Crystal, Space group, Theory, Remark, Result
PtCoCa2N, P4/mmm, DFT (r2SCAN), -, formation energy -0.8 eV per atom
AlHS, Pnnm, r²SCAN+rVV10 shifted to the HSE06 gap, -, refractive index at 589 nm (along a) 2.08; refractive index at 589 nm (along b) 2.06; refractive index at 589 nm (along c) 2.13
CuNi9Cr2, P4/mmm, DFT (r2SCAN), -, "electrons per atom (filled shells, Cr 3d) 5.1; band centre from the Fermi level (filled shells, Cr 3d) -2.48 eV; electrons per atom (filled shells, Ni 3d) 8.8; band centre from the Fermi level (filled shells, Ni 3d) -2.14 eV; electrons per atom (filled shells, Cu 3d) 9.7; band centre from the Fermi level (filled shells, Cu 3d) -2.98 eV"
Sr3SnBr4F4, P4mm, r²SCAN shifted to the HSE06 gap, -, refractive index at 589 nm (across c) 1.99; refractive index at 589 nm (along c) 1.90
Rh5TiMg2B2, P4/mbm, DFT (r2SCAN), -, resistivity times mean free path along worst axis 30.8 ×10⁻¹⁶ Ω m²
RaPdF6, R-3m, DFT (r2SCAN), -, electron density of states mass 10 m_e; effective density of conduction states at 300 K 8.1e+20 per cm³; distance to the next conduction band 0.00 eV; hole mass 6.9 m_e; hole density of states mass 13 m_e; effective density of valence states at 300 K 1.2e+21 per cm³
ScYCTe, P-3m1, DFT (r2SCAN), -, colour CIELAB (L*) 67; colour CIELAB (a*) 0.00; colour CIELAB (b*) 9; colour CIELAB (C*) 9
Zn2Au4CuCa, R-3m, DFT (r2SCAN), "metallic, and in good metals electrons carry most of the heat", bulk over shear modulus 3.60; longitudinal sound speed 3.10 km/s; transverse sound speed 1.40 km/s; mean sound speed 1.58 km/s; Debye temperature 179 K; minimum lattice thermal conductivity 0.48 W/(m K)